First-principles data

Compound, Symmetry, System, Functional, Remark, p contribution to the site's PAW-sphere spin magnetisation [electrons]
beta-Si3N4, -, "complex of O at an interstitial site and Si-site Hf (O_i–Hf_Si), charge -1, spin 1/2, about C1 symmetry, nucleus: N with 2 Si at 1.70 to 1.78 Å and 1 Hf at 2.08 Å, 2.06 Å from the atom with the most spin", HSE06, this charge is never the stable one, 0.335
baddeleyite-type HfO2, -, "complex of Hf-site Sr and O-site S (SrHf–SO), charge -1, spin 1/2, on the O site with 3 Hf at a mean 2.08 Å, about C1 symmetry, nucleus: O with 3 Hf at 2.07 to 2.20 Å and 1 Sr at 2.42 Å, 3.02 Å from the atom with the most spin", HSE06, this charge is never the stable one, 0.019
Si2N2O, "Cmc21, orthorhombic", "Si-site Mn (MnSi), charge +1, spin 1, about C1 symmetry, nucleus: N with 1 Mn at 1.75 Å and 2 Si at 1.75 to 1.77 Å, 1.75 Å from the atom with the most spin", HSE06, -, -0.028
cubic Y2O3, -, "complex of H at an interstitial site and Y-site Si (H_i–Si_Y), charge +1, spin 1/2, on the Y site with 6 O at a mean 2.28 Å, about C1 symmetry, nucleus: O with 1 Si at 1.67 Å and 3 Y at 2.36 to 2.54 Å, 1.67 Å from the atom with the most spin", HSE06, this charge is never the stable one, 0.047